Simulation summary

WC run on CoRh (P-6m2, #187), (11-20)-oriented surface, 8.0 Å thick film finished: calculated Eg = 0.00 eV